First-principles data

| compound | symmetry | measured | method | result |
|---|---|---|---|---|
| MnAlO3 | P-1, No. 2 | - | r2SCAN+U shifted to the HSE06 gap | n (λ = 589 nm, E at 60° to b) 1.87; n (λ = 589 nm, E at 36° to b) 2.17; RI at 589 nm (vibration direction 48° from a) 2.21 |
| Pa2TeCl8 | C2/m, No. 12 | - | r2SCAN shifted to the HSE06 gap + spin-orbit coupling | RI at 589 nm (vibration direction 21° from a) 2.04; refractive index nb at 589 nm 2.04; refractive index at 13° from [001] at a wavelength of 589 nm 2.88 |
| Rb4NpPu3O8 | R-3m, No. 166 | - | r2SCAN shifted to the HSE06 gap | refractive index at 589 nm (E ⊥ c) 2.84; c-axis refractive index at 589 nm 2.17 |
| AgC3N2H6S | P-1, No. 2 | - | r2SCAN+rVV10 shifted to the HSE06 gap | n (λ = 589 nm, E at 31° to b) 1.73; refractive index at 47° from [001] at a wavelength of 589 nm 1.78; refractive index at 589 nm for light polarized almost perpendicular to the bc plane 2.11 |
| ScSbS3 | P21/m | - | r2SCAN+rVV10 shifted to the HSE06 gap | refractive index at 16° from [001] at a wavelength of 589 nm 3.03; refractive index nb at 589 nm 3.39; RI at 589 nm (vibration direction 16° from a) 3.56 |
| RbNaAg2Cl4 | I222, No. 23 | - | r2SCAN+rVV10 shifted to the HSE06 gap | refractive index n along [100] at λ = 589 nm 1.86; refractive index nb at 589 nm 1.85; c-axis refractive index at 589 nm 1.78 |
| HgCd2SeS2 | Cmc21, No. 36 | - | r2SCAN+rVV10 shifted to the HSE06 gap | refractive index n along [100] at λ = 589 nm 2.66; refractive index nb at 589 nm 2.67; c-axis refractive index at 589 nm 2.72 |
| Na2TlBiSe4 | P2/m, No. 10 | - | r2SCAN shifted to the HSE06 gap + spin-orbit coupling | refractive index at 589 nm normal to the ab plane 3.38; refractive index n along [100] at λ = 589 nm 3.63; refractive index nb at 589 nm 3.81 |
| CsAuPSe2S | C2/m, No. 12 | - | r2SCAN+rVV10 shifted to the HSE06 gap | refractive index at 589 nm for light polarized almost perpendicular to the bc plane 2.37; refractive index at 9° from [001] at a wavelength of 589 nm 2.58; refractive index nb at 589 nm 2.64 |
| PdInF6 | P-1, No. 2 | - | r2SCAN shifted to the HSE06 gap | n (λ = 589 nm, E at 58° to b) 1.69; RI at 589 nm (vibration direction 33° from a) 1.75; refractive index at 43° from [001] at a wavelength of 589 nm 1.79 |
| Li2Tl2NpS4 | C2/m, No. 12 | - | r2SCAN shifted to the HSE06 gap | refractive index at 34° from [001] at a wavelength of 589 nm 2.56; refractive index nb at 589 nm 2.67; RI at 589 nm (vibration direction 55° from a) 2.72 |
| C14H12CaN2O10 | P-1, No. 2 | - | r2SCAN+rVV10 shifted to the HSE06 gap | RI at 589 nm (vibration direction 22° from a) 1.62; n (λ = 589 nm, E at 10° to b) 1.78; refractive index at 34° from [001] at a wavelength of 589 nm 1.88 |
| Rb2AmBr6 | C2/m, No. 12 | - | r2SCAN+rVV10 shifted to the HSE06 gap | RI at 589 nm (vibration direction 40° from a) 1.53; refractive index nb at 589 nm 1.56; refractive index at 38° from [001] at a wavelength of 589 nm 1.76 |
| K3ICl2 | P-3m1 | - | r2SCAN+rVV10 shifted to the HSE06 gap | refractive index at 589 nm (E ⊥ c) 1.65; c-axis refractive index at 589 nm 1.66 |
| AcPuN2Br | P21/m, No. 11 | - | r2SCAN shifted to the HSE06 gap | refractive index nb at 589 nm 3.00; RI at 589 nm (vibration direction 51° from a) 2.28; refractive index at 30° from [001] at a wavelength of 589 nm 2.64 |
| La2MnScS6 | P21/c, No. 14 | - | r2SCAN shifted to the HSE06 gap | refractive index n along [100] at λ = 589 nm 2.84; refractive index at 589 nm normal to the ab plane 2.95; refractive index nb at 589 nm 3.04 |
| LiCl | P63mc | LiCl (NaCl type, Fm-3m): refractive index = 1.662 (at 589 nm, 291 K); LiCl (rocksalt, Fm-3m): refractive index = 1.66 (single crystal) | r2SCAN shifted to the HSE06 gap | refractive index at 589 nm (E ⊥ c) 1.59; c-axis refractive index at 589 nm 1.60 |
| Rb3VOF5 | I4mm, No. 107 | - | r2SCAN+U shifted to the HSE06 gap | refractive index at 589 nm (E ⊥ c) 1.48; c-axis refractive index at 589 nm 1.61 |
| MnPtO4 | P21/c, No. 14 | - | r2SCAN+U shifted to the HSE06 gap | refractive index at 23° from [001] at a wavelength of 589 nm 3.40; refractive index nb at 589 nm 3.46; RI at 589 nm (vibration direction 43° from a) 3.62 |
| AgCuPdF6 | P42nm, No. 102 | - | r2SCAN shifted to the HSE06 gap | refractive index at 589 nm (E ⊥ c) 1.39; c-axis refractive index at 589 nm 1.49 |
| BiGa2AlO6 | C2/c, No. 15 | - | r2SCAN shifted to the HSE06 gap | n(589 nm) for E ⊥ bc 1.94; refractive index nb at 589 nm 1.96; c-axis refractive index at 589 nm 2.02 |
| ZnGeAsP | Cc | - | r2SCAN shifted to the HSE06 gap | refractive index at 589 nm for light polarized almost perpendicular to the bc plane 3.89; refractive index nb at 589 nm 3.93; refractive index at 5° from [001] at a wavelength of 589 nm 4.01 |
| BiTaF8 | P21/m | - | r2SCAN shifted to the HSE06 gap + spin-orbit coupling | refractive index at 11° from [001] at a wavelength of 589 nm 1.64; RI at 589 nm (vibration direction 25° from a) 1.66; refractive index nb at 589 nm 1.69 |
| Pb2Mn2CrO9 | P-1, No. 2 | - | r2SCAN+U shifted to the HSE06 gap | refractive index at 48° from [001] at a wavelength of 589 nm 2.54; n (λ = 589 nm, E at 37° to b) 2.56; RI at 589 nm (vibration direction 25° from a) 2.67 |